Computed values

r2SCAN on HSE06 geometries predicts that Ti_{B} in c-BN (charge -1, spin 1, about Td symmetry, nucleus: B with 4 N at 1.56 to 1.57 Å, 3.61 Å from the atom with the most spin, mean of 6 alike) has a CQ(¹¹B) of -0.18 MHz and a Voronoi spin population of the atom of 0.002 electrons.
PBEsol on r2SCAN geometries gives interstitially incorporated K in amorphous Sc2O3 (EF at midgap) (remark: not checked against measurements; a learned potential made the glass) an energetically favored charge state of 1 e.
ωB97M-V/SMD//B3LYP-D4 with no outer waters predicts that the aqueous ligand substitution [Ti(C2O4)(OH)2(H2O)2] + C2H2O4 → [Ti(C2O4)2(H2O)3] + H2O (ligand, in any protonation state: oxalate) (remark: not checked against measurements, and ωB97M-V/SMD's mean absolute error on binding constants is 9.3 log units) has a log_10 K (25 °C) of -2.1 and a standard Gibbs energy of reaction (ΔrG°) at 25 °C of 11.8 kJ mol⁻¹.
DD-PBE0 gives interstitial O in amorphous In-Zn oxide (In:Zn = 1:2) (remark: a learned potential made the glass; not checked against measurements; it may sooner change its charge at some sites; a lower hop is often missed) a standard deviation over sites of the lowest single-hop barrier (charge -2, the spare oxide ion moves on) of 0.36 eV.